We ran rev-vdW-DF2 on the surface reaction Ta(NH)Cl* → TaCl* + NH* on the N termination of ε-phase TaN(10-11) (remark: the saddle has no imaginary mode on a rigid slab) and found that its Ta-N bond length in the transition state (breaking bond) is 3.21 Å, its net Bader charge of the adsorbate at the transition state is -0.34 e and its zero-point energy contribution to the forward activation barrier is -0.02 eV.